DFT results

At the SG4 level, Sn6Si3C (space group I-4m2) (at 4 GPa) shows a mean atomic volume of 24 Å^3/atom.